DFT results

Q: What does B3LYP give for orthorhombic Br1 Cl3 Zr1 (Pmn2_1)?
A: The computed Eg (direct) is 5.440 eV.

Task: estimate the r2SCAN result for ScAl2CNO (R-3m) (+1.5% uniaxial strain along [11-20]).
Answer: computed Eg (direct) 0.921 eV

Task: estimate the mBEEF result for rhombohedral Cd1 Ga4 P4 Se1 (R3m) (keeping the CdAl4P4Se lattice).
Answer: computed Eg (direct) 1.691 eV

Q: What does GW (G0W0 from r2SCAN) give for orthorhombic Ge1 Si1 (Imm2) (-0.8% (001) biaxial strain)?
A: The computed Eg (direct) is 1.022 eV.